Simulation summary

| compound | symmetry | case | functional | remark | result | observed |
|---|---|---|---|---|---|---|
| CS2 | P4_2/mnm, no. 136 | pressurized to 0.5 GPa | PET-OMAD-S+D3(BJ) (machine-learned potential) | - | stiffness matrix element C44 5.45 GPa; Voigt-Reuss-Hill Poisson ratio ν_VRH 0.320 | - |
| FeCo4In5 | P4/mmm, no. 123 | - | SevenNet-l3i5 (machine-learned potential) | - | stiffness matrix element C44 49.23 GPa; Voigt-Reuss-Hill Poisson ratio ν_VRH 0.412 | - |
| MoAl5 | R32, no. 155 | - | MACE-MPA-0 (machine-learned potential) | - | stiffness matrix element C44 75.09 GPa; Voigt-Reuss-Hill Poisson ratio ν_VRH 0.271; speed of sound (longitudinal, polycrystalline) 7.605 km s⁻¹; isotropic aggregate VS 4.264 km s⁻¹; θD from the mean sound velocity 571.2 K | - |
| W2CrMn | Fm-3m, no. 225 | keeping the V2CrMn lattice | PBEsol | - | stiffness matrix element C44 174.4 GPa; largest local magnetic moment (spin contribution) 0.000 Bohr magnetons; Voigt-Reuss-Hill Poisson ratio ν_VRH 0.342; speed of sound (longitudinal, polycrystalline) 6.627 km s⁻¹; isotropic aggregate VS 3.249 km s⁻¹; θD from the mean sound velocity 479.1 K | - |
| HfMnGa | I4mm, no. 107 | - | MACE-MPA-0 (machine-learned potential) | doubtful: it relaxed to a cell whose proportions differ from the given one's by over 8% | stiffness matrix element C44 61.25 GPa; Voigt-Reuss-Hill Poisson ratio ν_VRH 0.266; speed of sound (longitudinal, polycrystalline) 3.640 km s⁻¹; isotropic aggregate VS 2.054 km s⁻¹; θD from the mean sound velocity 268.4 K | - |
| Al5N2As2Sb | R3m | - | PET-OMAD-S (machine-learned potential) | - | stiffness matrix element C44 32.02 GPa; Voigt-Reuss-Hill Poisson ratio ν_VRH 0.335; speed of sound (longitudinal, polycrystalline) 5.383 km s⁻¹; isotropic aggregate VS 2.684 km s⁻¹; θD from the mean sound velocity 341.1 K | - |
| Zn3As2 | P-3m1 | - | MACE-MPA-0 (machine-learned potential) | - | stiffness matrix element C44 8.99 GPa; Voigt-Reuss-Hill Poisson ratio ν_VRH 0.426; speed of sound (longitudinal, polycrystalline) 3.643 km s⁻¹; isotropic aggregate VS 1.310 km s⁻¹; θD from the mean sound velocity 165.9 K | Zn3As2 (phase not stated): longitudinal speed of sound 4080 m/s (polycrystal, ultrasonic), transverse speed of sound 2015 m/s (polycrystal, ultrasonic), Debye temperature 224 K (300 K) |
| BaFeSeO6 | P312, no. 149 | - | r2SCAN | - | stiffness matrix element C44 39.62 GPa; largest local magnetic moment (spin contribution) 1.792 Bohr magnetons; Voigt-Reuss-Hill Poisson ratio ν_VRH 0.306; speed of sound (longitudinal, polycrystalline) 6.029 km s⁻¹; isotropic aggregate VS 3.189 km s⁻¹; θD from the mean sound velocity 445.8 K | - |
| La2PdHgSb2O2 | P-4m2, no. 115 | - | MACE-MPA-0 (machine-learned potential) | - | stiffness matrix element C44 28.61 GPa; Voigt-Reuss-Hill Poisson ratio ν_VRH 0.329; speed of sound (longitudinal, polycrystalline) 3.707 km s⁻¹; isotropic aggregate VS 1.872 km s⁻¹; θD from the mean sound velocity 223.6 K | - |
| BiCuO2 | R-3m, no. 166 | - | MACE-MPA-0 (machine-learned potential) | - | stiffness matrix element C44 12.56 GPa; Voigt-Reuss-Hill Poisson ratio ν_VRH 0.389; speed of sound (longitudinal, polycrystalline) 3.901 km s⁻¹; isotropic aggregate VS 1.662 km s⁻¹; θD from the mean sound velocity 215.9 K | - |
| FeCoPd6 | P4/mmm | - | PET-OMat-S (machine-learned potential) | - | stiffness matrix element C44 89.65 GPa; Voigt-Reuss-Hill Poisson ratio ν_VRH 0.308; speed of sound (longitudinal, polycrystalline) 4.611 km s⁻¹; isotropic aggregate VS 2.429 km s⁻¹; θD from the mean sound velocity 331.1 K | - |
| BaCu2O4 | I4_1/a, no. 88 | - | MACE-MPA-0 (machine-learned potential) | - | stiffness matrix element C44 29.21 GPa; Voigt-Reuss-Hill Poisson ratio ν_VRH 0.353; speed of sound (longitudinal, polycrystalline) 4.852 km s⁻¹; isotropic aggregate VS 2.314 km s⁻¹; θD from the mean sound velocity 322.0 K | - |
| FeCuSi | P63/mmc | - | PET-OMat-S (machine-learned potential) | not the ground state | stiffness matrix element C44 47.83 GPa; Voigt-Reuss-Hill Poisson ratio ν_VRH 0.393; speed of sound (longitudinal, polycrystalline) 5.277 km s⁻¹; isotropic aggregate VS 2.215 km s⁻¹; θD from the mean sound velocity 330.0 K | - |
| NbTiCo10 | R-3, no. 148 | - | SevenNet-l3i5 (machine-learned potential) | - | stiffness matrix element C44 53.90 GPa; Voigt-Reuss-Hill Poisson ratio ν_VRH 0.351; speed of sound (longitudinal, polycrystalline) 5.131 km s⁻¹; isotropic aggregate VS 2.456 km s⁻¹; θD from the mean sound velocity 361.1 K | - |
| Ti5Mo | P-3m1 | on the lattice of V5Mo | MACE-MPA-0 (machine-learned potential) | - | stiffness matrix element C44 34.84 GPa; Voigt-Reuss-Hill Poisson ratio ν_VRH 0.437; speed of sound (longitudinal, polycrystalline) 6.778 km s⁻¹; isotropic aggregate VS 2.274 km s⁻¹; θD from the mean sound velocity 321.7 K | - |
| MgLi2SiTe4 | I-42m, no. 121 | - | PET-OMat-S (machine-learned potential) | - | stiffness matrix element C44 14.96 GPa; Voigt-Reuss-Hill Poisson ratio ν_VRH 0.294; speed of sound (longitudinal, polycrystalline) 3.402 km s⁻¹; isotropic aggregate VS 1.838 km s⁻¹; θD from the mean sound velocity 194.8 K | - |
| MnAl2TiO6 | R3, no. 146 | - | MACE-MPA-0 (machine-learned potential) | not the ground state | stiffness matrix element C44 74.26 GPa; Voigt-Reuss-Hill Poisson ratio ν_VRH 0.304; speed of sound (longitudinal, polycrystalline) 8.516 km s⁻¹; isotropic aggregate VS 4.519 km s⁻¹; θD from the mean sound velocity 699.4 K | - |
| FeCo2Zn | Fm-3m, no. 225 | - | HISS | - | stiffness matrix element C44 109.1 GPa; largest local magnetic moment (spin contribution) 3.381 Bohr magnetons; Voigt-Reuss-Hill Poisson ratio ν_VRH 0.242 | - |
| NbTiMoCo | P4mm | - | PET-OMat-S (machine-learned potential) | - | stiffness matrix element C44 30.95 GPa; Voigt-Reuss-Hill Poisson ratio ν_VRH 0.375; speed of sound (longitudinal, polycrystalline) 5.447 km s⁻¹; isotropic aggregate VS 2.438 km s⁻¹; θD from the mean sound velocity 330.7 K | - |
| PbBiSe2F | P4/nmm, no. 129 | - | SevenNet-l3i5 (machine-learned potential) | - | stiffness matrix element C44 8.28 GPa; Voigt-Reuss-Hill Poisson ratio ν_VRH 0.346; speed of sound (longitudinal, polycrystalline) 2.922 km s⁻¹; isotropic aggregate VS 1.417 km s⁻¹; θD from the mean sound velocity 160.3 K | - |
| NaCrS2 | P-3m1 | on the lattice of NaRhS2 | PET-OMat-S (machine-learned potential) | - | stiffness matrix element C44 30.26 GPa; Voigt-Reuss-Hill Poisson ratio ν_VRH 0.248; speed of sound (longitudinal, polycrystalline) 5.878 km s⁻¹; isotropic aggregate VS 3.405 km s⁻¹; θD from the mean sound velocity 427.7 K | - |
| HfMoSe4 | P-3m1, no. 164 | - | r2SCAN+rVV10 | - | stiffness matrix element C44 16.78 GPa; Voigt-Reuss-Hill Poisson ratio ν_VRH 0.201 | - |
| ReCo3 | P6_3/mmc, no. 194 | - | SevenNet-0 (machine-learned potential) | - | stiffness matrix element C44 50.02 GPa; Voigt-Reuss-Hill Poisson ratio ν_VRH 0.405; speed of sound (longitudinal, polycrystalline) 5.350 km s⁻¹; isotropic aggregate VS 2.135 km s⁻¹; θD from the mean sound velocity 319.8 K | - |
| Sc2TiC3 | P-3m1, no. 164 | - | MACE-MPA-0 (machine-learned potential) | - | stiffness matrix element C44 99.94 GPa; Voigt-Reuss-Hill Poisson ratio ν_VRH 0.258; speed of sound (longitudinal, polycrystalline) 8.344 km s⁻¹; isotropic aggregate VS 4.762 km s⁻¹; θD from the mean sound velocity 690.3 K | - |